1. trigonal TiSi$_2$C$_3$ in No. 156, at 10 GPa: GGA-PBEsol cell parameter a 2.760 angstrom, unit cell dimension c 9.236 angstrom, calculated density 3.818 g/cm^3, mean nearest-neighbour (NN) spacing 1.818 angstrom, shortest C–X distance (X in the first shell) 1.534 angstrom, longest C bond length in the first coordination shell 1.662 angstrom
2. orthorhombic TaNbO$_5$ in No. 63, at 4 GPa: GGA-PBE cell parameter a 7.369 angstrom, lattice parameter b 9.341 angstrom, unit cell dimension c 7.454 angstrom, calculated density 4.580 g/cm^3, mean nearest-neighbour (NN) spacing 1.897 angstrom, shortest Ta–X distance (X in the first shell) 1.865 angstrom
3. K2PbGeO4 in C2: GGA-PBEsol cell parameter a 7.962 angstrom, lattice parameter b 7.380 angstrom, unit cell dimension c 5.952 angstrom, calculated density 4.988 g/cm^3, mean nearest-neighbour (NN) spacing 2.077 angstrom, β angle of the conventional unit cell 126.5 degrees
4. orthorhombic SnGeSe$_2$ in No. 26, -4.5% uniaxial strain along [100]: rVV10 cell parameter a 3.898 angstrom, lattice parameter b 4.766 angstrom, unit cell dimension c 11.53 angstrom, calculated density 5.418 g/cm^3, mean nearest-neighbour (NN) spacing 2.650 angstrom, shortest Se–X distance (X in the first shell) 2.603 angstrom
5. CdNiCl$_4$, isolated sheet: GGA-PBEsol cell parameter a 3.584 angstrom, lattice parameter b 6.365 angstrom, mean nearest-neighbour (NN) spacing 2.421 angstrom, thickness d from the bottommost to the topmost atom 2.796 angstrom
6. triclinic Zn$_2$Cr$_2$Nb$_2$O$_9$ in No. 1: PBE+U cell parameter a 5.279 angstrom, lattice parameter b 5.321 angstrom, unit cell dimension c 14.60 angstrom
7. Mo$_2$S$_3$Se, isolated sheet: GGA-PBEsol cell parameter a 3.171 angstrom, lattice parameter b 5.487 angstrom, mean nearest-neighbour (NN) spacing 2.409 angstrom, thickness d from the bottommost to the topmost atom 3.271 angstrom
8. rhombohedral RhCo in No. 166, -0.8% uniaxial strain along [0001]: GGA-PBEsol cell parameter a 2.607 angstrom, unit cell dimension c 12.38 angstrom, calculated density 11.06 g/cm^3, mean nearest-neighbour (NN) spacing 2.554 angstrom, shortest Co–X distance (X in the first shell) 2.554 angstrom, longest Co bond length in the first coordination shell 2.607 angstrom
9. tetragonal SrPbRu$_2$O$_6$ in No. 121: GGA-PBE cell parameter a 5.571 angstrom, unit cell dimension c 8.071 angstrom, calculated density 7.860 g/cm^3, mean nearest-neighbour (NN) spacing 2.121 angstrom
10. rhombohedral PbMgS$_2$ in No. 160, at 6 GPa: rev-vdW-DF2 cell parameter a 3.887 angstrom, unit cell dimension c 22.88 angstrom, calculated density 4.920 g/cm^3, mean nearest-neighbour (NN) spacing 2.461 angstrom, shortest Pb–X distance (X in the first shell) 2.699 angstrom, longest Pb bond length in the first coordination shell 2.699 angstrom
11. TiV2NbO8 in C2/m: GGA-PBE cell parameter a 9.342 angstrom, lattice parameter b 5.918 angstrom, unit cell dimension c 4.673 angstrom, calculated density 4.765 g/cm^3, mean nearest-neighbour (NN) spacing 1.962 angstrom, β angle of the conventional unit cell 90.35 degrees
12. orthorhombic Ga$_2$AsSb in No. 26, +2% uniaxial strain along [100]: GGA-PBE cell parameter a 4.307 angstrom, lattice parameter b 7.256 angstrom, unit cell dimension c 6.931 angstrom, calculated density 5.153 g/cm^3, mean nearest-neighbour (NN) spacing 2.553 angstrom, shortest As–X distance (X in the first shell) 2.494 angstrom
13. cubic InB$_3$P$_4$ in No. 215, +0.8% uniaxial strain along [111]: GGA-PBE cell parameter a 4.938 angstrom, calculated density 3.739 g/cm^3, mean nearest-neighbour (NN) spacing 2.107 angstrom, shortest In–X distance (X in the first shell) 2.365 angstrom, longest In bond length in the first coordination shell 2.367 angstrom, mean strain normal to the load axis -0.157 %
14. LaGa2 in P6/mmm, +0.5% biaxial strain in the (0001) plane: GGA-PBEsol cell parameter a 4.318 angstrom, unit cell dimension c 4.349 angstrom, calculated density 6.583 g/cm^3, mean nearest-neighbour (NN) spacing 2.765 angstrom, shortest La–X distance (X in the first shell) 3.308 angstrom, longest La bond length in the first coordination shell 3.308 angstrom [lab value: unstrained LaGa2 (AlB2 type, P6/mmm): a = 4.32, c = 4.396 Å]
15. trigonal Ge$_2$SbGaTe$_5$ in No. 156, -0.75% biaxial strain in the (0001) plane: rev-vdW-DF2 cell parameter a 4.161 angstrom, unit cell dimension c 16.86 angstrom, calculated density 6.402 g/cm^3, mean nearest-neighbour (NN) spacing 2.918 angstrom, shortest Te–X distance (X in the first shell) 2.774 angstrom, longest Te bond length in the first coordination shell 3.179 angstrom
16. trigonal W$_2$SSe$_3$ in No. 156, -2.4% biaxial strain in the (0001) plane: rev-vdW-DF2 cell parameter a 3.190 angstrom, unit cell dimension c 13.06 angstrom, calculated density 9.188 g/cm^3, mean nearest-neighbour (NN) spacing 2.490 angstrom, shortest W–X distance (X in the first shell) 2.413 angstrom, longest W bond length in the first coordination shell 2.534 angstrom
17. orthorhombic InAuO in No. 67: GGA-PBEsol cell parameter a 6.197 angstrom, lattice parameter b 8.470 angstrom, unit cell dimension c 4.510 angstrom, calculated density 9.198 g/cm^3, mean nearest-neighbour (NN) spacing 2.118 angstrom
18. trigonal In$_3$GaAl$_2$N$_6$ in No. 156, -2.4% biaxial strain in the (11-20) plane: GGA-PBEsol cell parameter a 3.283 angstrom, unit cell dimension c 15.99 angstrom, calculated density 6.006 g/cm^3, mean nearest-neighbour (NN) spacing 1.955 angstrom, shortest Ga–X distance (X in the first shell) 1.902 angstrom, longest Ga bond length in the first coordination shell 2.007 angstrom
19. orthorhombic HfTi$_3$O$_8$ in No. 47: GGA-PBE cell parameter a 3.045 angstrom, lattice parameter b 6.636 angstrom, unit cell dimension c 6.656 angstrom, calculated density 5.558 g/cm^3, mean nearest-neighbour (NN) spacing 1.983 angstrom
20. rhombohedral MgFeO$_2$ in No. 166, -1.6% biaxial strain in the (0001) plane: GGA-PBEsol cell parameter a 2.908 angstrom, unit cell dimension c 15.21 angstrom, calculated density 5.019 g/cm^3, mean nearest-neighbour (NN) spacing 2.083 angstrom, shortest Mg–X distance (X in the first shell) 2.062 angstrom, longest Mg bond length in the first coordination shell 2.062 angstrom
21. monoclinic Hf$_2$Zr$_3$O$_{10}$ in No. 12: GGA-PBE cell parameter a 11.96 angstrom, lattice parameter b 3.606 angstrom, unit cell dimension c 8.833 angstrom, calculated density 7.918 g/cm^3, mean nearest-neighbour (NN) spacing 2.199 angstrom, β angle of the conventional unit cell 119.5 degrees
22. monoclinic K$_6$TaNbSe$_{16}$ in No. 5, +1% biaxial strain in the (001) plane: GGA-PBE cell parameter a 13.56 angstrom, lattice parameter b 8.679 angstrom, unit cell dimension c 13.30 angstrom, calculated density 3.828 g/cm^3, mean nearest-neighbour (NN) spacing 2.653 angstrom, shortest Nb–X distance (X in the first shell) 2.665 angstrom
23. rhombohedral zinc metastannate in No. 155, -2% biaxial strain in the (0001) plane: GGA-PBEsol cell parameter a 5.172 angstrom, unit cell dimension c 14.49 angstrom, calculated density 6.890 g/cm^3, mean nearest-neighbour (NN) spacing 2.015 angstrom, shortest Sn–X distance (X in the first shell) 2.029 angstrom, longest Sn bond length in the first coordination shell 2.131 angstrom
24. orthorhombic IrNiGe$_2$ in No. 31, -1% biaxial strain in the (001) plane: GGA-PBEsol cell parameter a 3.546 angstrom, lattice parameter b 5.278 angstrom, unit cell dimension c 6.110 angstrom, calculated density 11.50 g/cm^3, mean nearest-neighbour (NN) spacing 2.400 angstrom, shortest Ge–X distance (X in the first shell) 2.396 angstrom
25. tetragonal PbSnO$_2$S in No. 107: GGA-PBEsol cell parameter a 3.686 angstrom, unit cell dimension c 12.30 angstrom, calculated density 7.753 g/cm^3, mean nearest-neighbour (NN) spacing 2.355 angstrom
26. trigonal Zn$_4$S$_3$Se in No. 156, -1% uniaxial strain along [11-20]: GGA-PBEsol cell parameter a 3.837 angstrom, unit cell dimension c 12.59 angstrom, calculated density 4.550 g/cm^3, mean nearest-neighbour (NN) spacing 2.330 angstrom, shortest Zn–X distance (X in the first shell) 2.309 angstrom, longest Zn bond length in the first coordination shell 2.442 angstrom
27. willemite-II silicon nitride, -2% uniaxial strain along [111]: GGA-PBEsol cell parameter a 6.428 angstrom, calculated density 3.510 g/cm^3, mean nearest-neighbour (NN) spacing 1.736 angstrom, shortest N–X distance (X in the first shell) 1.734 angstrom, longest N bond length in the first coordination shell 1.748 angstrom, mean strain normal to the load axis 0.369 % [lab value: unstrained Si3N4 (β, P63/m): density 3.2 g/cm³ (whisker)]
28. Y2Sc4AlN7 in Imm2: GGA-PBE cell parameter a 3.233 angstrom, lattice parameter b 4.634 angstrom, unit cell dimension c 22.69 angstrom, calculated density 4.715 g/cm^3, mean nearest-neighbour (NN) spacing 2.240 angstrom, shortest N–X distance (X in the first shell) 2.140 angstrom
29. trigonal titanium dichloride in No. 164, at 1.5 GPa: PBE+D3(BJ) cell parameter a 3.215 angstrom, unit cell dimension c 6.104 angstrom, calculated density 3.608 g/cm^3, mean nearest-neighbour (NN) spacing 2.451 angstrom, shortest Cl–X distance (X in the first shell) 2.451 angstrom, longest Cl bond length in the first coordination shell 2.451 angstrom [lab value: TiCl2 (P-3m1) at ambient pressure: a = 3.561, c = 5.875 Å, density 3.13 g/cm³ (298 K)]
30. Sr2RuSnO6 in P4/mmm, at 4 GPa: GGA-PBE (remark: not the ground state) cell parameter a 3.983 angstrom, unit cell dimension c 8.123 angstrom, calculated density 6.326 g/cm^3, mean nearest-neighbour (NN) spacing 2.154 angstrom, shortest O–X distance (X in the first shell) 1.992 angstrom, longest O bond length in the first coordination shell 2.063 angstrom
31. orthorhombic SrCaFe$_4$O$_8$ in No. 44: PBE+U cell parameter a 8.114 angstrom, lattice parameter b 9.402 angstrom, unit cell dimension c 5.258 angstrom
32. monoclinic Rb$_2$Fe$_3$GeF$_{12}$ in No. 12: PBE+U cell parameter a 12.76 angstrom, lattice parameter b 7.386 angstrom, unit cell dimension c 7.621 angstrom, β angle of the conventional unit cell 123.9 degrees